Simulation summary

Crystal; System; Theory; Remark; Result
SiO₂(101) (α-cristobalite, single SiOH: 4.9 nm⁻²); "surface O atom (bonded to H and Si, and to Zr of the adsorbate; 0.1 Å above the adsorbate-free surface's top heavy atom) beside the adsorbed product of the step O-Zr(NMe2)3* + H → O-Zr(NMe2)2(NMeCH2)* + H2 (earlier: Zr(NMe2)4 binds at O-H and loses NMe2 as HNMe2), surface coverage 0.61 nm⁻²"; HSE06 ΔSCF on r2SCAN+rVV10 geometries; "its lab check passed, but had no case like this; the product may have lower forms"; "O 1s BE (vs. E_vac of the adsorbate-free surface, one-point calibration to experiment) 538.99 eV; O 1s relative binding energy (substrate line set to zero) 1.04 eV"
amorphous Al₂O₃ surface with F at an areal density of 7.2 atoms/nm²; O atom (bonded to C, and to Al of the surface) of intact adsorbed CO2, surface coverage 0.90 nm⁻²; r2SCAN ΔSCF on r2SCAN+rVV10 geometries; "its lab check passed, but had no case like this; one small patch, and a learned potential made the glass; the surface is metastable, as it has a lower form"; "O 1s BE (vs. E_vac of the adsorbate-free surface, one-point calibration to experiment) 542.54 eV; O 1s relative binding energy (substrate line set to zero) 4.82 eV; O 1s initial-state shift vs. the substrate line 3.38 eV; O 1s XPS shift due to final-state effects, measured from the substrate's own peak 1.44 eV"
H/Si(100)-(2×1) (1 ML, one H per dimer atom); O atom (bonded to 2 Si of the surface) of reacted MoOCl4 (split into Cl4Mo (on H) and O (on Si)), surface coverage 0.85 nm⁻²; r2SCAN ΔSCF on r2SCAN+rVV10 geometries; "its lab check passed, but had no case like this; other products may be lower"; O 1s BE (vs. E_vac of the adsorbate-free surface, one-point calibration to experiment) 536.06 eV
fluorinated (-111) face of monoclinic-phase HfO₂ carrying 18.3 fluorine atoms per square nanometer; "O atom (bonded to C; one of 5 alike) of intact adsorbed dicobalt hexacarbonyl tert-butylacetylene, surface coverage 0.76 nm⁻²"; HSE06 ΔSCF on r2SCAN+rVV10 geometries; "its lab check passed, but had no case like this; the surface is metastable, as it has a lower form; a bond of the surface opens; less sure, as electrons probably drifted into a level that the hole pulls down"; "O 1s BE (vs. E_vac of the adsorbate-free surface, one-point calibration to experiment) 539.46 eV; O 1s relative binding energy (substrate line set to zero) 1.52 eV"
hydroxylated wurtzite ZnO(0001), with 5.6 bridging OH per nm²; "surface O atom (bonded to H and 2 Zn; accepting an H bond from O; 0.2 Å above the adsorbate-free surface's top heavy atom) beside intact adsorbed SiHCl3, coverage 0.92 per nm²"; PBEsol ΔSCF on r2SCAN+rVV10 geometries; "its lab check passed, but had no case like this; the slab has an unscreened polarization field; the slab's own field lowers the top's lines by roughly 0.2 eV against the substrate's; at best metastable, as a reacted form is lower; a bond of the surface opens"; "O 1s BE (vs. E_vac of the adsorbate-free surface, one-point calibration to experiment) 534.82 eV; O 1s relative binding energy (substrate line set to zero) 1.30 eV"
a-InGaZnO₄ (6.9 OH/nm²); "surface O atom (bonded to H and In, and to Hf of the adsorbate; 0.2 Å above the adsorbate-free surface's top heavy atom) beside the adsorbed product of the step O-HfCl3* + H2O → O-HfCl2(OH)* + HCl (earlier: HfCl4 binds at O-H and loses Cl as HCl), surface coverage 0.86 nm⁻²"; r2SCAN ΔSCF on r2SCAN+rVV10 geometries; "its lab check passed, but had no case like this; one small patch, and a learned potential made the glass; the surface is metastable, as it has a lower form; the product may have lower forms"; "O 1s BE (vs. E_vac of the adsorbate-free surface, one-point calibration to experiment) 536.49 eV; O 1s relative binding energy (substrate line set to zero) 1.95 eV; O 1s initial-state shift vs. the substrate line 0.67 eV; O 1s XPS shift due to final-state effects, measured from the substrate's own peak 1.28 eV"
pristine (110) facet of rutile-type TiO₂; "surface O atom (bonded to H and 2 Ti; level with the adsorbate-free surface's top heavy atom) beside reacted acetic acid (split into C2H3O2 (on Ti) and H (on O)), surface coverage 0.87 nm⁻²"; HSE06 ΔSCF on r2SCAN+rVV10 geometries; other products may be lower; "O 1s BE (vs. E_vac of the adsorbate-free surface, one-point calibration to experiment) 537.42 eV; O 1s relative binding energy (substrate line set to zero) 1.28 eV"
hydroxylated β-Ga₂O₃(010) (5.8 terminal OH/nm², 5.8 bridging OH/nm²); "surface O atom (bonded to H and Ga, and to Sn of the adsorbate; donating an H bond to O; 0.5 Å below the adsorbate-free surface's top heavy atom) beside the adsorbed product of the step O-Sn(NMe2)3* + H2O → O-Sn(NMe2)2(OH)* + HNMe2 (earlier: Sn(NMe2)4 binds at O-H and loses NMe2 as HNMe2), surface coverage 0.73 nm⁻²"; PBEsol ΔSCF on r2SCAN+rVV10 geometries; "its lab check passed, but had no case like this; the product may have lower forms"; "O 1s BE (vs. E_vac of the adsorbate-free surface, one-point calibration to experiment) 536.73 eV; O 1s relative binding energy (substrate line set to zero) 0.96 eV"
surface-hydroxylated m-ZrO₂(-111) (4.5 OH_br/nm²); "O atom (bonded to C; one of 2 alike) of intact adsorbed tricarbonyl(1,3-cyclohexadiene)ruthenium, surface coverage 0.75 nm⁻²"; HSE06 ΔSCF on r2SCAN+rVV10 geometries; its lab check passed, but had no case like this; "O 1s BE (vs. E_vac of the adsorbate-free surface, one-point calibration to experiment) 538.88 eV; O 1s relative binding energy (substrate line set to zero) 4.25 eV"
pristine TiN(100); "O atom (in CO; bonded to C) of the adsorbed product of the step CoCp(CO)2 → Co(C5H5)(CO)* + CO*, surface coverage 0.86 nm⁻²"; r2SCAN ΔSCF on r2SCAN+rVV10 geometries; "its lab check passed, but had no case like this; the product may have lower forms"; O 1s core-level binding energy (CLBE, Fermi-level reference, aligned to one measured peak) 533.11 eV